DFT results

The (101) surface of Ni2B in I4/mcm (4.8 Å film) was studied in PBEsol, where its work function equals 5.07 eV.
In experiments on the (0001) surface of Ti (P63/mmc), the work function is 4.45 eV (hcp, (0001) face). Within PW91, alpha-Ti(0001) surface in No. 194 (9.2 Å thick film) is found to have a work function of 3.94 eV.
Within LDA, a two-dimensional crystal of BiSbSTe$_{2}$ in No. 160 (3 ML) (remark: doubtful) is found to have a work function of 4.36 eV.
The (010) surface of WP2 in Cmc21 (5.6 Å film) was studied in r2SCAN, where its work function equals 5.05 eV.
Within PBEsol, a (001) film of CrO2 (about 7 Å thick, with S for the outermost O) is found to have a work function of 5.35 eV.
A thin (100)-oriented layer of NbWO$_{4}$ (~10 Å thick ({110} of the parent tetragonal lattice), outermost O replaced by Se) was studied in r2SCAN, where its work function equals 4.68 eV.
FeNiB(010) surface in No. 46 (10.0 Å thick film) was studied in PBEsol, where its work function equals 4.04 eV.
Within PBE, the (11-20) surface of Ti2NO in R-3m (6.0 Å film) is found to have a work function of 2.94 eV.